Computed values

* reaction Rh(acac)(cod)* → Rh(acac)* + cod* on Rh(111) precovered with 15.9 Zn per nm², 1.57 nm² cell, acac: acetylacetonate, cod: 1,5-cyclooctadiene: harmonic transition-state theory on RPBE//rev-vdW-DF2 (remark: only an estimate, as no saddle converged; may be too fast, as any rise to the separated fragments isn't counted; the reactant is unbound in this method, so this means little) lg(k_fwd/s⁻¹) at 200 °C -8.4, lg(k_fwd/s⁻¹) at 300 °C -4.4, lg(k_fwd/s⁻¹) at 400 °C -1.6
* loss of one H atom from adsorbed HCOOH to the Mo(110) surface, leaving COOH* and H*, at a CH₂CHCH₂ precoverage of 2.7 per nm², 1.12 nm² cell: harmonic transition-state theory on optB88-vdW//rev-vdW-DF2 (remark: the same calculation in rev-vdW-DF2 missed its lab check on clean surfaces' barriers; the barrier may be far too high, as the path may not begin at the reactant's lowest pose) lg(k_fwd/s⁻¹) at 200 °C 9.7, lg(k_fwd/s⁻¹) at 300 °C 10.4, lg(k_fwd/s⁻¹) at 400 °C 10.8